Simulation summary

* PbAs2O6 (P-31m): MACE-MPA-0 (machine-learned potential) Voigt–Reuss–Hill shear modulus 52.52 GPa, modulus of elasticity (Hill average) 134.9 GPa, second-order elastic constant C11 236.1 GPa, second-order elastic constant C12 93.53 GPa, second-order elastic constant C13 48.01 GPa, second-order elastic constant C33 136.3 GPa
* MgCu2-type lanthanum dialuminide: r²SCAN atomic volume 22.4 Å³ per atom